[RPBE on rescaled r2SCAN geometries] Al [Fm-3m], decohesion at a (111) layer of copper atoms substituting for aluminum, 3.63 Cu per nm² or 1 per 4 primitive cells of the plane, neutral cell, cut between atomic planes 2.30 Å apart (remark: not checked against measurements): change in rigid work of separation per Cu atom relative to the pure crystal = 0.09 eV, σ_max of the rigid traction–separation curve (estimated at the r²SCAN peak position) = 11.5 GPa, relative change in maximum cleavage stress with respect to the pristine crystal, estimated at the separation where the r²SCAN traction peaks = 6.7 %